DFT results

With r²SCAN+U, we obtain for inverse spinel NiFe2O4 in Imma (remark: in the model cell's axes, which needn't be the real crystal's) an elastic stiffness constant C11 of 319 GPa, an elastic stiffness constant C12 of 128 GPa, an elastic stiffness constant C13 of 151 GPa, an elastic stiffness constant C33 of 272 GPa, an elastic stiffness constant C44 of 85.3 GPa and an elastic stiffness constant C66 of 60.5 GPa.
With LAK, we obtain for inverse spinel MgIn2S4 in Imma (remark: in the model cell's axes, which needn't be the real crystal's) an elastic stiffness constant C11 of 130 GPa, an elastic stiffness constant C12 of 35.2 GPa, an elastic stiffness constant C13 of 63.0 GPa, an elastic stiffness constant C33 of 98.3 GPa, an elastic stiffness constant C44 of 43.9 GPa and an elastic stiffness constant C66 of 17.2 GPa.